{"formula": "rhombohedral CuTiS2", "sg": "R-3m", "xc": "GGA-PBEsol", "atomic volume [Å3/atom]": 17.3}